LDA run on monoclinic (P21/c) ZrO2 with Ba on 3.12% of the cation sites and W on 3.12% of the cation sites, stress-free, one quasi-random Zr30BaWO64 cell (remark: not checked against measurements) finished: energy relative to the polar Pca21 phase = -29.6 meV per formula unit
rev-vdW-DF2 on r²SCAN+rVV10 geometries run on Al2O3 with an amorphous structure, one triplet O2 molecule, at one cell's bottleneck, centred 1.27 Å from the nearest atom of the undisturbed glass, closest contact O to O 2.14 Å (remark: not checked against measurements; a learned potential made the glass; bonds of the glass change; the search can miss sites where the gas takes an electron or reacts; for the intact gas, which may also react with the glass; the gas only turns or shifts at the saddle; the gas is partly an ion, which semilocal DFT favours; the barrier is only a lower bound for its path; a lower path may be missing) finished: barrier to permeation (highest point of the easiest path through the glass, relative to the free gas) = 4.70 eV, barrier to diffusion (highest point of the easiest path through the glass, relative to the lowest site) = 4.13 eV
r²SCAN ΔSCF on r²SCAN+rVV10 geometries run on bare CoSi2(111), ending in a Si-Co-Si trilayer, surface Co atom (bonded to 7 Si, and to Si of the adsorbate; 0.6 Å below the adsorbate-free surface's top heavy atom) beside reacted SiI4 (split into I2Si (on Co and Si) and 2 × I (on Co and Si)), coverage 0.91 per nm² (remark: its lab check passed, but had no case like this; its calibration, in a metal, may not carry over; other products may be lower) finished: core-level Co 2p3/2 binding energy (from the Fermi level, calibrated to one measured line) = 778.66 eV
HISS run on V_Al near the interface of coherently strained Al0.25Ga0.75N on GaN(0001), 1.0 Å into the Al0.25Ga0.75N from interface 2, the N face, (000-1), of GaN against Al0.25Ga0.75N, at a site bonded to 4 N (remark: one site in one model; the defect moves or rebonds away from this site; the same calculation in HSE06 missed its lab check) finished: effective correlation energy U (charge +3) = 1.34 eV
r²SCAN with HSE06 band edges run on Al7BN8 (space group Cm), Nb_{B} center, an ordered alloy (remark: less sure for a partly filled d or f shell; the carriers may be the host's own; a charge may not be stable; the host's gap may be too narrow) finished: transition level above valence band (0/-1) = 4.68 eV, transition level below conduction band (0/-1) = 0.40 eV
PW6B95-D3(BJ)//ωB97X-D3(BJ) run on vapor-phase conversion of ReF6 to Re(CH3CH(CH3)O)F5 by protonolysis with CH3CH(CH3)OH (byproduct HF) (remark: the same calculation in ωB97M-V missed its lab check on transition metals' reaction enthalpies; strong spin-orbit coupling is left out) finished: reaction enthalpy at 298 K = -63.1 kJ/mol
ωB97M-V/SMD//B3LYP-D4 run on aqueous Ge(OGeH3)2(OH)-OGeH3 + H3PO4 reaction (Ge–O cleavage, GeO2 cluster model), 3 further explicit waters, etchant at 1 mol/L, associative path (remark: this method missed its lab check; the change with temperature is unreliable) finished: Gibbs energy barrier at 80 °C (largest rise from the reactants or any minimum reached first) = 54.7 kJ/mol, log10 of the Eyring rate per bond in s⁻¹ (80 °C, 1 mol/L of etchant) = 4.8, Gibbs energy barrier at 160 °C (largest rise from the reactants or any minimum reached first) = 75.3 kJ/mol, log10 of the Eyring rate per bond in s⁻¹ (160 °C, 1 mol/L of etchant) = 3.9
PBEsol on r²SCAN geometries run on Re interstitial in a-W50Si20N30, relaxed from the largest voids, mean over sites (remark: not checked against measurements; a learned potential made the glass; an estimate, as the glass settled further at some sites) finished: solution energy (against bulk Re) = 0.70 eV